DFT results

[PBEsol on HSE06 geometries] monoclinic HfZrO4 (hafnium zirconate) in Pc, O self-interstitial adjacent to the O self-interstitial, ferroelectric orthorhombic phase with alternating (001) planes of Hf and Zr, q = +1, S = 1/2, near-C1 symmetry (remark: this charge is never the stable one): sum of Hf atomic spin populations = 0.00 electrons, sum of O atomic spin populations = 1.01 electrons, sum of Zr atomic spin populations = 0.00 electrons